Simulation summary

compound, symmetry, system, method, remark, result
solid C8H24N4O4Si (SMILES CN(C)O[Si](ON(C)C)(ON(C)C)ON(C)C), -, "molecular crystal in the P21/c structure, primitive cell of 4 formula units", r²SCAN-D4//rev-vdW-DF2, the same calculation in rev-vdW-DF2 missed its lab check on differences between like compounds, static sublimation energy (no vibrations) 102.0 kJ/mol; sublimation enthalpy at 298 K (estimated as the static energy minus 2RT) 97.0 kJ/mol; D4 dispersion part of the static sublimation energy 60.0 kJ/mol
4H-SiC, P63mc, "P on Si's site next to interstitial H, 4H polytype, charge +1, spin 1/2, on the hexagonal site of Si, about C3v symmetry, nucleus: Si with 4 C at 1.87 to 1.92 Å, 3.15 Å from the atom with the most spin, mean of 6 alike", PBEsol on HSE06 geometries, this charge is never the stable one; the isotropic part lacks core polarization, isotropic ²⁹Si hyperfine coupling a -7.30 MHz; axial ²⁹Si hyperfine coupling b (A∥ = a + 2b) -1.40 MHz
reaction of the OH⁻ anion with SiH₃–SnH₃ (model compound for SiGeSn) that cleaves the Si–Sn linkage in water, -, "explicit solvation by 3 further H2O, 1 mol dm⁻³ etchant, by an associative mechanism", ωB97M-V/SMD//B3LYP-D4, this method missed its lab check; a structure keeps a stray imaginary mode, Gibbs energy of the product complex relative to the separated reactants (25 °C) -61.0 kJ/mol
amorphous InGaO_x (In/Ga = 1/2), -, "In atom (bonded to 5 O at 2.09 to 2.17 Å), defect-free, melt-quenched sample 2", r²SCAN with semicore states, "such values missed their lab check, which had only other elements; a learned potential made the glass", quadrupole coupling C_Q of ¹¹⁵In 136 MHz